Calculated properties

[r2SCAN] rhombohedral SmOF, at 600 K: 50% quantile of the κL-weighted phonon frequency distribution = 69 cm^-1, 90% quantile of the κL-weighted phonon frequency distribution = 191 cm^-1
[r2SCAN] Ba2TiO4 (P21/c): rate of change of band-gap energy with temperature at room temperature = -1.37 meV/K, zero-point renormalisation (ZPR) of Eg = -520 meV, total bandgap shift (zero-point + thermal) at room temperature = -777 meV, ΔEg (0 K → 300 K) = -257 meV, average electronic dielectric constant = 3.60
[r2SCAN] InNbO4 (P2/c): specific heat capacity at room temperature = 0.421 J/g·K
[r2SCAN] rhombohedral Ba4SrHf5O15 (R-3m, rhombohedral) (remark: has imaginary modes): high-frequency relative permittivity = 4.28, real part of the refractive index = 2.07, birefringence δ = 0.001, below-bandgap Fresnel reflectance = 0.121, αe = 45.1 Å³ per formula unit, frequency of the highest polar LO mode = 825 cm^-1